First-principles data

When a neutral Ga interstitial in GaBNP [P3m1] (36-atom cell, from the pure elements) is calculated with hybrid DFT (HSE06) (remark: doubtful: it includes the strain energy of another functional's geometry), the defect formation energy is 8.0 eV.

We ran DFT (r2SCAN) on neutral Ge on the S site (GeS) (site 2 of 4) in GeSb2S4 [R3m, No. 160] (28-atom supercell, referenced to the pure elements) (remark: doubtful: it includes the strain energy of another functional's geometry) and found that its defect formation energy is 1.2 eV.

When neutral S on the Pt site (SPt) in PtTiS4 [P-3m1, No. 164] (36-atom supercell, referenced to the pure elements) is calculated with r2SCAN+D3(BJ), the defect formation energy is 2.6 eV.

When a neutral As vacancy (VAs) (site 1 of 4) in Al2Ga3PAs4 [P1, No. 1] (30-atom supercell, referenced to the pure elements) is calculated with r2SCAN+rVV10 (remark: doubtful: it includes the strain energy of another functional's geometry), the defect formation energy is 4.3 eV.

When a neutral Zr vacancy in HfZrGe2 [R-3m] (28-atom cell, from the pure elements) is calculated with vdW-DF3-opt1 (remark: doubtful: it includes the strain energy of another functional's geometry), the defect formation energy is 4.4 eV.

When a neutral S interstitial in Nb2CuCS2 [P3m1] (24-atom cell, from the pure elements) is calculated with r2SCAN+SOC, the defect formation energy is 2.9 eV.

When a neutral Sc vacancy in MgSc2Pd3 [P4/mmm] (24-atom cell, from the pure elements) is calculated with r2SCAN+rVV10 (remark: doubtful: it includes the strain energy of another functional's geometry), the defect formation energy is 2.9 eV.

When neutral Si on the Ge site (SiGe) (next to 4 Si) in ordered Sn0.375Ge0.25Si0.375 [P3m1, No. 156] (32-atom supercell, referenced to the pure elements) is calculated with r2SCAN+SOC (remark: doubtful: it includes the strain energy of another functional's geometry), the defect formation energy is 0.1 eV.